First-principles data

[r2SCAN+rVV10] (01-12) GaF3 at the fivefold site, ligand transfer F* + HI → I* + HF, which hands I to a top Ga atom (originally bonded to 5 F), 2.01 nm² surface cell (remark: the product has a lower form): length of the new I-Ga bond in the product = 2.49 Å